compound  symmetry  method  first-shell ⟨d⟩ at the Zn site [angstrom]
monoclinic Zn₃Al₂SnO₈  Cm  r2SCAN meta-GGA  2.041
monoclinic SnZnSeTe  Pm  GGA-PBEsol  2.394